Calculations on Pb₂MgSe₃(10-10) (space group P-3m1) (10.8 Å thin film) with SevenNet-l3i5 (machine-learned potential) yield a surface energy per unit area of 0.34 J/m^2. Calculations on ZnLiKTe₂(1 0 0) (space group I-4m2) (13.0 Å thin film) with HSEsol yield a calculated lowest direct band-gap energy E_dir of 2.078 eV. Calculations on Bi substituting for vanadium in VSi₂ (space group P3₂12) (1 of 9 replaced) with DFT-r2SCAN yield a density of states within about 0.4 eV of the Fermi energy of 0.401 states/eV per atom. Calculations on Pb substituting for Ba in rhombohedral BaCN₂ (1 of 12 replaced) with r2SCAN0 yield a calculated widest gap in the density of states around EF of 4.193 eV and a calculated energy of the lowest unoccupied state relative to the highest occupied state of 4.193 eV.